First-principles data

| Compound | System | Method | Remark | Result |
|---|---|---|---|---|
| R3m InGaZnO4 with 11.1% of the Zn atoms replaced by Ce (1.4×10²¹ cm⁻³) | gallium and zinc occupying different crystal layers, neutral dopant superlattice, r2SCAN cell parameters of the undoped host, SOC excluded | HSE06 on r2SCAN geometries | not checked against measurements | εF − εc for the undoped host with a jellium background at matched electron concentration 1.374 eV |
| InN (P63mc) with Se on 2.78% of the N sites (8.9×10²⁰ cm⁻³) | periodic array of neutral dopants, at the undoped r2SCAN lattice, no spin-orbit coupling | r2SCAN | not checked against measurements | EF − EC (rigid-band approximation, undoped host at the same electron concentration) 1.582 eV; g(EF) of the undoped host in the rigid-band model at equal electron concentration 1.7e+21 per eV per cm³ |
| MgZnO2 (Pmc21) with Si on 6.25% of the Mg sites (1.3×10²¹ cm⁻³) | ordered alloy, periodic array of neutral dopants, at the undoped r2SCAN lattice, no spin-orbit coupling | r2SCAN | not checked against measurements | εF − εc for the undoped host with a jellium background at matched electron concentration 1.576 eV |
| Zn2SnO4 (P4122) with In replacing 12.5% of the Zn atoms, i.e. 3.1×10²¹ In atoms per cm³ | periodic neutral impurity centers of point group 2, first coordination shell of 4 O, pristine r2SCAN lattice vectors, non-SOC calculation | TASK on r2SCAN geometries | not checked against measurements; another form is close in energy, and other methods may prefer it | εF − εc for the undoped host with a jellium background at matched electron concentration 1.843 eV |
| InGaZnO4 (R3m) with Ge on 4% of the Ga sites (4.9×10²⁰ cm⁻³) | crystal with Ga and Zn in separate layers, periodic array of neutral dopants, at the undoped r2SCAN lattice, no spin-orbit coupling | r2SCAN | not checked against measurements | εF − εc for the undoped host with a jellium background at matched electron concentration 0.789 eV |
| wurtzite CdS, space group P6₃mc (No. 186), doped with Ga at 1.39% of the Cd sites (2.8×10^20 cm^-3) | without spin-orbit coupling, r2SCAN+rVV10 cell size and shape kept as before doping, periodically spaced neutral dopants | TASK on r2SCAN geometries | not checked against measurements | penetration of the Fermi level into the conduction band 0.555 eV |
| Se-doped GaAlAs2 (P-4m2, 3.12% of As sites substituted, 6.8×10²⁰ cm⁻³) | chemically ordered alloy, periodic neutral impurities, r2SCAN lattice of the undoped host, spin-orbit coupling neglected | HSE06 on r2SCAN geometries | not checked against measurements | EF − EC (rigid-band approximation, undoped host at the same electron concentration) 0.400 eV; g(EF) of the undoped host in the rigid-band model at equal electron concentration 4.9e+21 per eV per cm³ |
| MgZnO2 in space group Pmc2₁ with 3.12% Ga substitution on the Zn sublattice, 6.6×10²⁰ cm⁻³ | chemically ordered alloy, periodic neutral impurities, r2SCAN lattice of the undoped host, spin-orbit coupling neglected | r2SCAN | not checked against measurements | EF − EC (rigid-band approximation, undoped host at the same electron concentration) 0.752 eV; g(EF) of the undoped host in the rigid-band model at equal electron concentration 1.6e+21 per eV per cm³ |
| heavily selenium-doped BAs (F-43m, 2.3×10²¹ dopant atoms/cm³ on 6.25% of the arsenic sites) | periodic charge-neutral doping, pristine r2SCAN lattice constants, SOC not included | TASK on r2SCAN geometries | not checked against measurements | EF − EC (rigid-band approximation, undoped host at the same electron concentration) 0.464 eV; g(EF) of the undoped host in the rigid-band model at equal electron concentration 8.9e+21 per eV per cm³ |
| cubic ZnS (F-43m) with Cl on 1.56% of the S sites (4.0×10²⁰ cm⁻³) | periodic array of neutral dopants, at the undoped r2SCAN lattice, no spin-orbit coupling | r2SCAN | not checked against measurements | EF − EC (rigid-band approximation, undoped host at the same electron concentration) 0.732 eV; g(EF) of the undoped host in the rigid-band model at equal electron concentration 1.1e+21 per eV per cm³ |
| MgZnO2 in space group Pmc2₁ with 1.56% F substitution on the O sublattice, 6.6×10²⁰ cm⁻³ | ordered alloy, periodic array of neutral dopants, site beside 2 Mg and 2 Zn, at the undoped r2SCAN lattice, site symmetry m, no spin-orbit coupling | LAK on r2SCAN geometries | not checked against measurements; another form is close in energy, and other methods may prefer it | EF − EC (rigid-band approximation, undoped host at the same electron concentration) 0.740 eV; g(EF) of the undoped host in the rigid-band model at equal electron concentration 1.6e+21 per eV per cm³ |
| AlN:O (P6_3mc, N_O = 6.7×10²⁰ cm⁻³, substitutional on 1.39% of the N sublattice) | periodic charge-neutral doping, pristine r2SCAN lattice constants, SOC not included | r2SCAN | not checked against measurements | EF − EC (rigid-band approximation, undoped host at the same electron concentration) 0.737 eV; g(EF) of the undoped host in the rigid-band model at equal electron concentration 2.3e+21 per eV per cm³ |
| heavily tellurium-doped GaP (F-43m, 1.5×10²¹ dopant atoms/cm³ on 6.25% of the phosphorus sites) | periodic charge-neutral doping, pristine r2SCAN lattice constants, SOC not included | TASK on r2SCAN geometries | not checked against measurements; the sampled k-points may miss some valleys | penetration of the Fermi level into the conduction band 0.396 eV |
| InN:Te (P6_3mc, N_Te = 4.5×10²⁰ cm⁻³, substitutional on 1.39% of the N sublattice) | periodic charge-neutral doping, pristine r2SCAN lattice constants, SOC not included | TASK on r2SCAN geometries | not checked against measurements | EF − EC (rigid-band approximation, undoped host at the same electron concentration) 1.173 eV; g(EF) of the undoped host in the rigid-band model at equal electron concentration 9.7e+20 per eV per cm³ |
| F-43m GaSb host with silicon incorporated at 3.12% of the gallium lattice positions (5.5×10²⁰ cm⁻³) | without spin-orbit coupling, r2SCAN+rVV10 cell size and shape kept as before doping, periodically spaced neutral dopants | r2SCAN | not checked against measurements; the sampled k-points may miss some valleys | εF − εc for the undoped host with a jellium background at matched electron concentration 0.539 eV |
| heavily carbon-doped BP (F-43m, 1.3×10²¹ dopant atoms/cm³ on 3.12% of the boron sites) | periodic charge-neutral doping, pristine r2SCAN lattice constants, SOC not included | HSE06 on r2SCAN geometries | not checked against measurements; the Fermi level is uncertain | penetration of the Fermi level into the conduction band 0.223 eV |